Calculated properties

We ran the study of a defect in DD-RSH-CAM (with r2SCAN's lattice and size correction) on the point defect Sr_Mg in MgCa2O3 (P-3m1, no. 164) and found that its E_C − E_D (DD-RSH-CAM) is 6.44 eV, its E_A − E_VBM of the defect (DD-RSH-CAM) is 7.13 eV and its distance of the deepest charge transition level from the closer band edge, calculated with DD-RSH-CAM is 1.14 eV.

When the point defect Mg_i in dimorphite (As4S3) (Pnma, no. 62) is calculated with the study of a defect in DD-RSH-CAM (with r2SCAN+rVV10's lattice and size correction), the E_C − E_D (DD-RSH-CAM) is 1.96 eV, the E_A − E_VBM of the defect (DD-RSH-CAM) is 2.85 eV and the distance of the deepest charge transition level from the closer band edge, calculated with DD-RSH-CAM is 1.47 eV.

We ran the study of a defect in DD-RSH-CAM (with r2SCAN's lattice and size correction) on interstitial I in wurtzite ZnO (P63mc) and found that its E_C − E_D (DD-RSH-CAM) is 0.26 eV and its distance of the deepest charge transition level from the closer band edge, calculated with DD-RSH-CAM is 1.19 eV.

We ran a hydrogen-like model (on r2SCAN+rVV10's band mass) on interstitial Cd in HgCdTe2 (P-4m2) (remark: a hydrogen-like estimate) and found that its E_C − E_D (DD-RSH-CAM) is 0.00 eV and its distance of the deepest charge transition level from the closer band edge, calculated with DD-RSH-CAM is 0.01 eV.

We ran the study of a defect in DD-RSH-CAM (with r2SCAN+rVV10's lattice and size correction) on the point defect V_Hg in Cd2HgSe3 (Cc, no. 9) and found that its E_C − E_D (DD-RSH-CAM) is 0.69 eV, its E_A − E_VBM of the defect (DD-RSH-CAM) is 0.74 eV and its distance of the deepest charge transition level from the closer band edge, calculated with DD-RSH-CAM is 0.58 eV.

We ran the study of a defect in DD-RSH-CAM (with r2SCAN+rVV10's lattice and size correction) on interstitial As in In3AsP2 (Cc) and found that its E_C − E_D (DD-RSH-CAM) is 0.26 eV and its distance of the deepest charge transition level from the closer band edge, calculated with DD-RSH-CAM is 0.35 eV.

We ran the study of a defect in DD-RSH-CAM (on r2SCAN+rVV10's structures) on the point defect Ag_i in uzonite (As4S5) and found that its E_C − E_D (DD-RSH-CAM) is 0.26 eV, its E_A − E_VBM of the defect (DD-RSH-CAM) is 2.69 eV and its distance of the deepest charge transition level from the closer band edge, calculated with DD-RSH-CAM is 0.26 eV.

When the point defect Cl_i in In2BaO4 (P21/c, no. 14) is calculated with the study of a defect in DD-RSH-CAM (with r2SCAN's lattice and size correction), the E_C − E_D (DD-RSH-CAM) is 2.47 eV, the E_A − E_VBM of the defect (DD-RSH-CAM) is 2.46 eV and the distance of the deepest charge transition level from the closer band edge, calculated with DD-RSH-CAM is 1.45 eV.

We ran a hydrogen-like model (on r2SCAN's band mass) on interstitial Ag in 3C-SiC (F-43m) (remark: a hydrogen-like estimate) and found that its E_C − E_D (DD-RSH-CAM) is 0.04 eV.

When the point defect Mn_Ga in Ga5La3O12 (Ia-3d, no. 230) is calculated with the study of a defect in DD-RSH-CAM (with r2SCAN's lattice and size correction), the E_C − E_D (DD-RSH-CAM) is 4.09 eV and the E_A − E_VBM of the defect (DD-RSH-CAM) is 3.42 eV.

When interstitial Cd in Tl2GeTeO6 (R3) is calculated with the study of a defect in DD-RSH-CAM (with r2SCAN+rVV10's lattice and size correction), the E_C − E_D (DD-RSH-CAM) is 2.48 eV and the distance of the deepest charge transition level from the closer band edge, calculated with DD-RSH-CAM is 1.49 eV.

We ran the study of a defect in DD-RSH-CAM (with r2SCAN+rVV10's lattice and size correction) on interstitial O in Te6O11Cl2 (Cmcm) and found that its E_C − E_D (DD-RSH-CAM) is 3.82 eV, its E_A − E_VBM of the defect (DD-RSH-CAM) is 2.44 eV and its distance of the deepest charge transition level from the closer band edge, calculated with DD-RSH-CAM is 2.44 eV.

We ran a hydrogen-like model (on r2SCAN's band mass) on interstitial Al in α-ZnP2 (P43212) (remark: a hydrogen-like estimate) and found that its E_C − E_D (DD-RSH-CAM) is 0.16 eV.

When interstitial C in Zn4Se3S (P-43m) is calculated with the study of a defect in DD-RSH-CAM (with r2SCAN's lattice and size correction), the E_C − E_D (DD-RSH-CAM) is 1.79 eV, the E_A − E_VBM of the defect (DD-RSH-CAM) is 2.70 eV and the distance of the deepest charge transition level from the closer band edge, calculated with DD-RSH-CAM is 1.45 eV.

When the point defect Cd_i in ZnMg3Se4 (P-43m, no. 215) is calculated with the study of a defect in DD-RSH-CAM (with r2SCAN+rVV10's lattice and size correction), the E_C − E_D (DD-RSH-CAM) is 0.97 eV, the E_A − E_VBM of the defect (DD-RSH-CAM) is 3.79 eV and the distance of the deepest charge transition level from the closer band edge, calculated with DD-RSH-CAM is 1.08 eV.

When the point defect P_i in orthorhombic CaGeO3 perovskite is calculated with the study of a defect in DD-RSH-CAM (with r2SCAN's lattice and size correction), the E_C − E_D (DD-RSH-CAM) is 0.25 eV, the E_A − E_VBM of the defect (DD-RSH-CAM) is 4.91 eV and the distance of the deepest charge transition level from the closer band edge, calculated with DD-RSH-CAM is 2.32 eV.

We ran the study of a defect in DD-RSH-CAM (with r2SCAN+rVV10's lattice and size correction) on the point defect N_i in Ge8Se7S (P-1, no. 2) and found that its E_C − E_D (DD-RSH-CAM) is 1.14 eV and its E_A − E_VBM of the defect (DD-RSH-CAM) is 0.27 eV.

When the point defect F_i in monoclinic Dy2O3 is calculated with the study of a defect in DD-RSH-CAM (with r2SCAN's lattice and size correction) (remark: 4f levels left out), the E_C − E_D (DD-RSH-CAM) is 4.63 eV, the E_A − E_VBM of the defect (DD-RSH-CAM) is 2.23 eV and the distance of the deepest charge transition level from the closer band edge, calculated with DD-RSH-CAM is 2.23 eV.

When Mn on C's site in diamond (C) is calculated with the study of a defect in DD-RSH-CAM (with r2SCAN's lattice and size correction), the E_C − E_D (DD-RSH-CAM) is 3.78 eV and the E_A − E_VBM of the defect (DD-RSH-CAM) is 3.49 eV.

When the point defect H_i in wurtzite InAs is calculated with a hydrogen-like model (on r2SCAN+rVV10's band mass) (remark: a hydrogen-like estimate), the E_C − E_D (DD-RSH-CAM) is 0.00 eV and the distance of the deepest charge transition level from the closer band edge, calculated with DD-RSH-CAM is 0.00 eV.

We ran the study of a defect in DD-RSH-CAM (with r2SCAN's lattice and size correction) on the point defect Ge_V in V2Mg3O8 (Cmce, no. 64) and found that its E_C − E_D (DD-RSH-CAM) is 5.14 eV, its E_A − E_VBM of the defect (DD-RSH-CAM) is 2.91 eV and its distance of the deepest charge transition level from the closer band edge, calculated with DD-RSH-CAM is 2.91 eV.

We ran the study of a defect in DD-RSH-CAM (with r2SCAN's lattice and size correction) on the point defect H_i in Na3B5O8S (P21/c, no. 14) and found that its E_C − E_D (DD-RSH-CAM) is 3.48 eV, its E_A − E_VBM of the defect (DD-RSH-CAM) is 3.55 eV, its distance of the deepest charge transition level from the closer band edge, calculated with DD-RSH-CAM is 3.48 eV and its formation energy of interstitial H⁺ with the Fermi level at the valence band maximum (DD-RSH-CAM, H2 gas reference) is -1.89 eV.

We ran the study of a defect in DD-RSH-CAM (with r2SCAN+rVV10's lattice and size correction) on interstitial H in In7GaP8 (F-43m) and found that its E_C − E_D (DD-RSH-CAM) is 0.15 eV, its E_A − E_VBM of the defect (DD-RSH-CAM) is 1.31 eV, its distance of the deepest charge transition level from the closer band edge, calculated with DD-RSH-CAM is 0.15 eV and its formation energy of interstitial H⁺ with the Fermi level at the valence band maximum (DD-RSH-CAM, H2 gas reference) is 0.81 eV.

We ran the study of a defect in DD-RSH-CAM (with r2SCAN+rVV10's lattice and size correction) on the point defect Ge_i in SnGe7Te8 (R3m, no. 160) and found that its E_C − E_D (DD-RSH-CAM) is 0.28 eV, its E_A − E_VBM of the defect (DD-RSH-CAM) is 0.15 eV and its distance of the deepest charge transition level from the closer band edge, calculated with DD-RSH-CAM is 0.17 eV.

When the point defect Be_i in orthorhombic InAgS2 is calculated with the study of a defect in DD-RSH-CAM (with r2SCAN's lattice and size correction), the E_C − E_D (DD-RSH-CAM) is 0.29 eV and the distance of the deepest charge transition level from the closer band edge, calculated with DD-RSH-CAM is 0.29 eV.

We ran the study of a defect in DD-RSH-CAM (with r2SCAN+rVV10's lattice and size correction) on the point defect F_i in realgar (As4S4) and found that its E_C − E_D (DD-RSH-CAM) is 1.87 eV, its E_A − E_VBM of the defect (DD-RSH-CAM) is 1.29 eV and its distance of the deepest charge transition level from the closer band edge, calculated with DD-RSH-CAM is 1.29 eV.

When the point defect Mn_i in AlGaP2 (P-4m2, no. 115) is calculated with the study of a defect in DD-RSH-CAM (on r2SCAN's structures), the E_C − E_D (DD-RSH-CAM) is 0.10 eV and the distance of the deepest charge transition level from the closer band edge, calculated with DD-RSH-CAM is 0.52 eV.

When the point defect V_Br in HoSeBr (Pmmn, no. 59) is calculated with a hydrogen-like model (on r2SCAN+rVV10's band mass) (remark: a hydrogen-like estimate; 4f levels left out), the E_C − E_D (DD-RSH-CAM) is 0.08 eV and the distance of the deepest charge transition level from the closer band edge, calculated with DD-RSH-CAM is 0.08 eV.

When the point defect Ag_i in monoclinic As2Se3 (P21/c, no. 14) is calculated with the study of a defect in DD-RSH-CAM (with r2SCAN+rVV10's lattice and size correction), the E_C − E_D (DD-RSH-CAM) is 0.33 eV, the E_A − E_VBM of the defect (DD-RSH-CAM) is 1.92 eV and the distance of the deepest charge transition level from the closer band edge, calculated with DD-RSH-CAM is 0.33 eV.

When interstitial Li in chalcopyrite AgAlSe2 (I-42d) is calculated with a hydrogen-like model (on r2SCAN's band mass) (remark: a hydrogen-like estimate), the E_C − E_D (DD-RSH-CAM) is 0.03 eV and the distance of the deepest charge transition level from the closer band edge, calculated with DD-RSH-CAM is 0.03 eV.

We ran the study of a defect in DD-RSH-CAM (on r2SCAN+rVV10's structures) on the point defect Li_i in Ge2SeS (P21/m, no. 11) and found that its E_C − E_D (DD-RSH-CAM) is 0.55 eV, its E_A − E_VBM of the defect (DD-RSH-CAM) is 0.95 eV and its distance of the deepest charge transition level from the closer band edge, calculated with DD-RSH-CAM is 0.55 eV.

When the point defect Ga_Se in Ga2AgAsSe2 (I-4m2, no. 119) is calculated with the study of a defect in DD-RSH-CAM (with r2SCAN+rVV10's lattice and size correction), the E_C − E_D (DD-RSH-CAM) is 0.75 eV, the E_A − E_VBM of the defect (DD-RSH-CAM) is 0.74 eV and the distance of the deepest charge transition level from the closer band edge, calculated with DD-RSH-CAM is 0.41 eV.